First-principles data

## isolated Li⁰–Hg⁰ atom pair, for the lowest-energy unrestricted determinant found
scalar-relativistic r2SCAN results
⟨S^2⟩ at 1.5 Å separation: 0.75
⟨S^2⟩ at 1.6 Å separation: 0.75
⟨S^2⟩ at 1.8 Å separation: 0.75
⟨S^2⟩ at 2 Å separation: 0.75
⟨S^2⟩ at 2.2 Å separation: 0.75
⟨S^2⟩ at 2.4 Å separation: 0.75

## isolated Ar⁰–Sb⁰ atom pair, for the lowest-energy unrestricted determinant found
scalar-relativistic r2SCAN results
⟨S^2⟩ at 0.6 Å separation: 3.76
⟨S^2⟩ at 0.7 Å separation: 3.76
⟨S^2⟩ at 0.8 Å separation: 3.76
⟨S^2⟩ at 0.9 Å separation: 0.76
⟨S^2⟩ at 1 Å separation: 0.76
⟨S^2⟩ at 1.1 Å separation: 0.76

## isolated Na⁰–Cd⁰ atom pair, for the lowest-energy unrestricted determinant found
scalar-relativistic r2SCAN results
⟨S^2⟩ at 3 Å separation: 0.76

## isolated K⁰–Sn⁰ atom pair, for the lowest-energy unrestricted determinant found
scalar-relativistic r2SCAN results
⟨S^2⟩ at 1.2 Å separation: 0.76
⟨S^2⟩ at 1.3 Å separation: 0.76
⟨S^2⟩ at 1.4 Å separation: 0.76
⟨S^2⟩ at 1.5 Å separation: 0.76
⟨S^2⟩ at 1.6 Å separation: 0.76
⟨S^2⟩ at 1.8 Å separation: 0.76

## an isolated pair of neutral Ti and Cs atoms, lowest electronic state found, spin-unrestricted
scalar-relativistic r2SCAN results
⟨S^2⟩ at 0.3 Å separation: 0.75
⟨S^2⟩ at 0.35 Å separation: 3.76
⟨S^2⟩ at 0.4 Å separation: 1.76
⟨S^2⟩ at 0.45 Å separation: 3.76
⟨S^2⟩ at 0.5 Å separation: 3.76
⟨S^2⟩ at 0.6 Å separation: 3.76

## isolated Ni⁰–In⁰ atom pair, for the lowest-energy unrestricted determinant found
scalar-relativistic r2SCAN results
⟨S^2⟩ at 1.3 Å separation: 0.82
⟨S^2⟩ at 1.4 Å separation: 0.76
⟨S^2⟩ at 1.5 Å separation: 0.76
⟨S^2⟩ at 1.6 Å separation: 0.76
⟨S^2⟩ at 1.8 Å separation: 0.76
⟨S^2⟩ at 2 Å separation: 0.78

## isolated B⁰–Pd⁰ atom pair, for the lowest-energy unrestricted determinant found
scalar-relativistic r2SCAN results
⟨S^2⟩ at 0.9 Å separation: 0.75
⟨S^2⟩ at 1 Å separation: 0.75
⟨S^2⟩ at 1.1 Å separation: 0.76
⟨S^2⟩ at 1.2 Å separation: 0.76
⟨S^2⟩ at 1.3 Å separation: 0.76
⟨S^2⟩ at 1.4 Å separation: 0.76

## isolated Ne⁰–Ni⁰ atom pair, for the lowest-energy unrestricted determinant found
scalar-relativistic r2SCAN results
⟨S^2⟩ at 1 Å separation: 0.00
⟨S^2⟩ at 1.1 Å separation: 0.00
⟨S^2⟩ at 1.2 Å separation: 0.00
⟨S^2⟩ at 1.3 Å separation: 0.00
⟨S^2⟩ at 1.4 Å separation: 0.15
⟨S^2⟩ at 1.5 Å separation: 0.46

## isolated Cs⁰–Au⁰ atom pair, for the lowest-energy unrestricted determinant found
scalar-relativistic r2SCAN results
⟨S^2⟩ at 0.9 Å separation: 0.00
⟨S^2⟩ at 1 Å separation: 0.00
⟨S^2⟩ at 1.1 Å separation: 0.00
⟨S^2⟩ at 1.2 Å separation: 0.00
⟨S^2⟩ at 1.3 Å separation: 0.00
⟨S^2⟩ at 1.4 Å separation: 0.00

## isolated Fe⁰–Kr⁰ atom pair, for the lowest-energy unrestricted determinant found
scalar-relativistic r2SCAN results
⟨S^2⟩ at 0.25 Å separation: 0.00
⟨S^2⟩ at 0.3 Å separation: 0.00
⟨S^2⟩ at 0.35 Å separation: 2.01
⟨S^2⟩ at 0.4 Å separation: 6.00
⟨S^2⟩ at 0.45 Å separation: 6.00
⟨S^2⟩ at 0.5 Å separation: 0.00

## isolated Rb⁰–Sb⁰ atom pair, for the lowest-energy unrestricted determinant found
scalar-relativistic r2SCAN results
⟨S^2⟩ at 1.3 Å separation: 0.00
⟨S^2⟩ at 1.4 Å separation: 0.00
⟨S^2⟩ at 1.5 Å separation: 0.00
⟨S^2⟩ at 1.6 Å separation: 0.00
⟨S^2⟩ at 1.8 Å separation: 0.00
⟨S^2⟩ at 2 Å separation: 0.00

## isolated Co⁰–In⁰ atom pair, for the lowest-energy unrestricted determinant found
scalar-relativistic r2SCAN results
⟨S^2⟩ at 0.3 Å separation: 1.00
⟨S^2⟩ at 0.35 Å separation: 2.01
⟨S^2⟩ at 0.4 Å separation: 2.07
⟨S^2⟩ at 0.45 Å separation: 2.56
⟨S^2⟩ at 0.5 Å separation: 0.00
⟨S^2⟩ at 0.6 Å separation: 0.00

## homonuclear pair of neutral selenium atoms in isolation, for the lowest-energy unrestricted determinant found
scalar-relativistic r2SCAN results
⟨S^2⟩ at 0.6 Å separation: 6.01
⟨S^2⟩ at 0.7 Å separation: 2.02
⟨S^2⟩ at 0.8 Å separation: 2.01
⟨S^2⟩ at 0.9 Å separation: 2.01
⟨S^2⟩ at 1 Å separation: 2.01
⟨S^2⟩ at 1.1 Å separation: 2.01

## an isolated pair of neutral Ge and Ba atoms, lowest electronic state found, spin-unrestricted
scalar-relativistic r2SCAN results
⟨S^2⟩ at 0.3 Å separation: 0.00
⟨S^2⟩ at 0.35 Å separation: 0.00
⟨S^2⟩ at 0.4 Å separation: 2.00
⟨S^2⟩ at 0.45 Å separation: 1.00
⟨S^2⟩ at 0.5 Å separation: 2.01
⟨S^2⟩ at 0.6 Å separation: 12

## isolated In⁰–Te⁰ atom pair, for the lowest-energy unrestricted determinant found
scalar-relativistic r2SCAN results
⟨S^2⟩ at 2.4 Å separation: 0.76

## homonuclear pair of neutral manganese atoms in isolation, for the lowest-energy unrestricted determinant found
scalar-relativistic r2SCAN results
⟨S^2⟩ at 1.8 Å separation: 4.75
⟨S^2⟩ at 2 Å separation: 5.50
⟨S^2⟩ at 2.2 Å separation: 30.17
⟨S^2⟩ at 2.4 Å separation: 30.23